DFT results

Calculations on Hf(NMe2)4 adsorbed on bare tetragonal SrTiO3(001), TiO2-ended (undissociated, 0.83 molecules/nm²) with HSE06-D3//r2SCAN+rVV10 (remark: not checked against measurements; partly dissociated, with a bond stretched by over 18%; the real surface's reconstruction is left out; at best metastable, as a reacted form is lower in r2SCAN+rVV10; a bond of the surface opens) yield an E_slab+ads − E_slab − E_ads,free of -4.85 eV. With RPBE//rev-vdW-DF2, we obtain for Co(CO)4 adsorbed on Si-terminated CoSi2(111) precovered with 8.1 Cl per nm² (1.12 nm² cell) (remark: the same calculation in rev-vdW-DF2 missed its lab check on clean surfaces; the surface itself rearranges) a chemisorption or physisorption energy (negative if bound) of 0.17 eV. With optB88-vdW//rev-vdW-DF2, we obtain for Si2H6 on Si-terminated C54 TiSi2(111) with 15.4 preadsorbed F atoms per nm² (A = 1.36 nm²) (remark: the same calculation in rev-vdW-DF2 missed its lab check on clean surfaces; the surface itself rearranges; the layer rearranges into a lower form than its reference; it may split as it lands; the layer has a lower arrangement that the search missed; may include a further rebuilding of the surface) a chemisorption or physisorption energy (negative if bound) of -0.45 eV. With r2SCAN+rVV10, we obtain for Cl2 on hydroxylated β-Ga2O3(010) carrying 5.8 on-top and 5.8 bridging OH groups per square nanometre (undissociated, 0.73 molecules/nm²) (remark: not checked against measurements) an E_slab+ads − E_slab − E_ads,free of -0.55 eV. With rev-vdW-DF2, we obtain for RuF5 adsorbed on CsCl-type RuSi(110), Ru/Si termination, F precoverage 10.3 nm⁻² (A = 0.97 nm²) (remark: this method missed its lab check on clean surfaces; the surface itself rearranges; the layer rearranges into a lower form than its reference; an adsorbed state may be short-lived; the layer has a lower arrangement that the search missed; the search may have missed a lower arrangement of the layer; may include a further rebuilding of the surface; the layer is metastable) a chemisorption or physisorption energy (negative if bound) of -4.07 eV. With r2SCAN+rVV10//rev-vdW-DF2, we obtain for HCOOH adsorbed on the Ir(211) surface with 1.6 preadsorbed acetylacetonate ligands per nm² (1.82 nm² cell, acac: acetylacetonate) (remark: the same calculation in rev-vdW-DF2 missed its lab check on clean surfaces; the layer rearranges into a lower form than its reference; the search may have missed a lower arrangement of the layer) a chemisorption or physisorption energy (negative if bound) of -1.22 eV. Calculations on CH3CH(CH3)NCHCHNC(CH2)CH3 on Al-terminated NiAl(100) with optB88-vdW//rev-vdW-DF2 (remark: the same calculation in rev-vdW-DF2 missed its lab check) yield a chemisorption or physisorption energy (negative if bound) of -5.17 eV and a formation energy relative to CH4(g), NH3(g) and H2(g) of 4.31 eV. Calculations on CH4 adsorbed on bare GaP(110) (coverage 0.80 per nm², intact) with HSE06-D3//r2SCAN+rVV10 (remark: the same calculation in r2SCAN+rVV10 missed its lab check) yield an E_slab+ads − E_slab − E_ads,free of -0.23 eV. With RPBE-D3//r2SCAN+rVV10, we obtain for trisilylamine adsorbed on bare monoclinic HfO2(001) (coverage 0.95 per nm², intact) (remark: not checked against measurements; the surface is metastable, as it has a lower form; at best metastable, as a reacted form is lower in r2SCAN+rVV10; a bond of the surface opens) an E_slab+ads − E_slab − E_ads,free of -1.47 eV. With optB88-vdW//rev-vdW-DF2, we obtain for Ni(CH2CHCH2)2 adsorbed on Si-terminated NiSi2(111) precovered with 5.2 CH3 per nm² (1.15 nm² cell) (remark: the same calculation in rev-vdW-DF2 missed its lab check on clean surfaces) a chemisorption or physisorption energy (negative if bound) of -1.73 eV and a change in E_ads with respect to the pristine surface (positive = less strongly bound) of 1.26 eV. With r2SCAN+rVV10//rev-vdW-DF2, we obtain for a CH3NCH2 adsorbate on Al-terminated Al3Ti(110) bearing 11.4 C atoms nm⁻² (A = 1.4 nm²) (remark: the same calculation in rev-vdW-DF2 missed its lab check on clean surfaces; the surface itself rearranges; may include a further rebuilding of the surface) a chemisorption or physisorption energy (negative if bound) of -2.71 eV and a change in E_ads with respect to the pristine surface (positive = less strongly bound) of -1.28 eV. With rev-vdW-DF2//r2SCAN+rVV10, we obtain for Si2Cl6 on rutile SnO2(110) with a fluorinated surface of 4.7 terminal and 4.7 bridging F per nm² (undissociated, 0.78 molecules/nm²) (remark: not checked against measurements; depends on the slab's thickness; at best metastable, as a reacted form is lower in r2SCAN+rVV10) an E_slab+ads − E_slab − E_ads,free of -0.48 eV. With ωB97M-V//r2SCAN+rVV10, we obtain for acetic acid adsorbed on bare Ge(111), with adatoms and rest atoms (2×2) (undissociated, 0.60 molecules/nm²) (remark: the same calculation in r2SCAN+rVV10 missed its lab check; at best metastable, as a reacted form is lower in r2SCAN+rVV10) an E_slab+ads − E_slab − E_ads,free of -0.55 eV. With optB88-vdW//rev-vdW-DF2, we obtain for SiHCl3 on CoSi(100) (Co/Si termination) precovered by N,N′-dimethylacetamidinate at 3.2 per nm² (1.56 nm² cell, Me-amd: N,N'-dimethylacetamidinate) (remark: the same calculation in rev-vdW-DF2 missed its lab check on clean surfaces; the layer has a lower arrangement that the search missed) a chemisorption or physisorption energy (negative if bound) of -0.73 eV. With rev-vdW-DF2//r2SCAN+rVV10, we obtain for EtSH adsorbed on GaN(0001), with three Cl for every four top Ga atoms (undissociated, 0.95 molecules/nm²) (remark: not checked against measurements; the slab has an unscreened polarization field) an E_slab+ads − E_slab − E_ads,free of -0.26 eV. Calculations on atomic Br adsorbed on Si-terminated TaSi2(10-12) precovered with 7.9 Br per nm² (1.53 nm² cell) with optB88-vdW//rev-vdW-DF2 (remark: the same calculation in rev-vdW-DF2 missed its lab check on clean surfaces; the surface itself rearranges; the layer rearranges into a higher form than its reference, and a lower one may exist; an adsorbed state may be short-lived; the layer has a lower arrangement that the search missed; may include a further rebuilding of the surface) yield a chemisorption or physisorption energy (negative if bound) of -1.63 eV and a change in E_ads with respect to the pristine surface (positive = less strongly bound) of 1.49 eV. Calculations on CH3CH2I adsorbed on the Rh(111) surface with 1.9 preadsorbed Cp ligands per nm² (A = 1.57 nm²) with optB88-vdW//rev-vdW-DF2 (remark: the same calculation in rev-vdW-DF2 missed its lab check on clean surfaces) yield a chemisorption or physisorption energy (negative if bound) of -1.15 eV. With RPBE//rev-vdW-DF2, we obtain for SiH3CH3 adsorbed on Si-terminated PtSi(011) (axes b < a < c) precovered with 5.1 F per nm² (A = 1.58 nm²) (remark: the same calculation in rev-vdW-DF2 missed its lab check on clean surfaces; it may split as it lands) a chemisorption or physisorption energy (negative if bound) of 0.31 eV. With RPBE-D3//r2SCAN+rVV10, we obtain for GeH4 on the wurtzite ZnO(10-10) facet, hydroxylated with 3.0 terminal and 3.0 bridging OH per nm² and carrying 3.0 H2O per nm² (undissociated, 0.75 molecules/nm²) (remark: not checked against measurements) an E_slab+ads − E_slab − E_ads,free of -0.33 eV. With rev-vdW-DF2, we obtain for MoBr4 adsorbed on Si-terminated tetragonal MoSi2(112) precovered with 7.3 H per nm² (1.24 nm² cell) (remark: this method missed its lab check on clean surfaces; the surface itself rearranges; the layer rearranges into a higher form than its reference, and a lower one may exist) a chemisorption or physisorption energy (negative if bound) of -1.87 eV. Calculations on RuCp2 adsorbed on Ru(0001) precovered with 10.1 O per nm² (A = 1.59 nm²) with rev-vdW-DF2 (remark: this method missed its lab check on clean surfaces) yield a chemisorption or physisorption energy (negative if bound) of -1.02 eV and a change in E_ads with respect to the pristine surface (positive = less strongly bound) of 0.10 eV. Calculations on SiF4 adsorbed on Si-terminated MnP-structured RhSi(011) (b < a < c) precovered with 15.2 Si nm⁻² (A = 1.58 nm²) with optB88-vdW//rev-vdW-DF2 (remark: the same calculation in rev-vdW-DF2 missed its lab check on clean surfaces) yield a chemisorption or physisorption energy (negative if bound) of -0.33 eV and a change in E_ads with respect to the pristine surface (positive = less strongly bound) of -0.02 eV. Calculations on B2H6 on alpha-cristobalite SiO2(101) bearing 4.9 surface F per nm² (undissociated, 0.61 molecules/nm²) with ωB97M-V//r2SCAN+rVV10 (remark: not checked against measurements) yield an E_slab+ads − E_slab − E_ads,free of -0.27 eV. With rev-vdW-DF2//r2SCAN+rVV10, we obtain for Ti(NMe2)4 adsorbed on fluorinated anatase TiO2(101), with 5.2 terminal F and 5.2 bridging F per nm² (undissociated, 0.86 molecules/nm²) (remark: not checked against measurements; the gap nearly closes, so it's sensitive to the cell and method) an E_slab+ads − E_slab − E_ads,free of -1.46 eV.